When the aqueous cleavage of the Si-O bond of Si(OH)3-OAl(OH)3⁻ (a cluster model of a silicate of Al) by H3PO4 (3 further explicit waters, etchant at 1 mol/L, associative path) is calculated with PBE0-D3(BJ)/SMD//B3LYP-D4 (remark: this method missed its lab check; the metal has fewer neighbors than in many solids, so may react far more easily than its film; the metal may hold too few waters; forms with a further bridge, which can be much lower, were left out), the Gibbs free energy barrier at 25 °C (largest rise from the reactants or any preceding minimum) is 80.1 kJ mol⁻¹ and the log10 k (Eyring, per bond, k in s⁻¹, 25 °C, 1 M etchant) is -1.2.
We ran ωB97M-V/SMD//B3LYP-D4 on the aqueous cleavage of the Ti-O bond of TiF3-OTi(OH)3 (a cluster model of TiO2) by water (3 further explicit waters, in pure water, hydrolysis) (remark: this method missed its lab check; the metal has fewer neighbors than in many solids, so may react far more easily than its film; the metal may hold too few waters; ωB97M-V's barriers on metals are below measured ones; forms with a further bridge, which can be much lower, were left out) and found that its Gibbs free energy barrier at 25 °C (largest rise from the reactants or any preceding minimum) is 58.0 kJ mol⁻¹ and its log10(k_Eyring/s⁻¹) per bond at 25 °C in pure water is 2.6.